Calculated properties

When the complex formed by an O interstitial defect and a C substitutional in Si-I (charge 0, Cs symmetry, local vibrational mode: the highest of 5, an asymmetric Si-O-Si stretch) is calculated with DFT (r2SCAN), the isotopic shift in harmonic frequency when the defect's ¹⁶O is replaced by ¹⁸O is -51.2 cm^-1.

When cyclo[C(CHCH3)CHCHCHCHCH]* on Ru(10-11) is calculated with rev-vdW-DF2, the d_min(C–Ru), adsorbate C to surface Ru is 2.15 Å and the longest carbon-carbon bond length in the adsorbate is 1.51 Å.

We ran ωB97M-V//ωB97X-D3(BJ) on the gas-phase dissociative electron attachment e⁻ + MoCl(OEt) → MoCl⁻ + OEt (remark: not checked against measurements; a ground state's spin is unsure; a structure keeps a stray imaginary mode) and found that its 0 K thermochemical threshold energy is 2.38 eV.

When the hop of a single Ir impurity into an adjacent Mo vacancy in Mo (space group Im-3m, cubic) (2.73 Å jump with fractional vector 0.5, 0.5, 0.5) is calculated with r2SCAN + a wind-force scattering model (remark: this method missed its lab check; its sign is often wrong in transition metals), the electron-wind coefficient K = Z*_wind ρ for current along the jump (negative for a push along the electron flow) is -217 μΩ·cm.